Task: estimate the r2SCAN result for AgHg2InS4 (space group Cm).
Answer: volumetric mass density 6.15 g/cm^3, energy relative to competing phases 36 meV per atom and cohesive energy per atom 2.62 eV/atom

Task: estimate the PBE result for CaZn$_{3}$Mn$_{4}$O$_{12}$ (space group Im$\bar{3}$, no. 204).
Answer: largest atomic magnetic moment 2.31 Bohr magnetons, volume magnetization μ$_{0M}$ 0.00 T and energy change from FM to the most stable non-FM ordering -31 meV per magnetic atom

Q: What does r²SCAN+rVV10 give for PbTaO$_{4}$ (space group P2/c, no. 13)?
A: The enthalpy of formation is -2.33 eV/atom.

Task: estimate the PBE result for HfTa$_{2}$V$_{6}$ (space group P$\bar{3}$m1, no. 164).
Answer: V/N 15.5 Å^3/atom